m-zirconium oxide, Ir at the Zr position, total spin moment of 0 μB in the -1 charge state and 1 μB in the -2 charge state by DD-r2SCAN (remark: one charge is never the lowest (negative U)) → generalized coordinate change ΔQ, charge states -1/-2 15.24 amu^½ Å, ΔR<sub>max</sub> between charge states -1 and -2 1.03 Å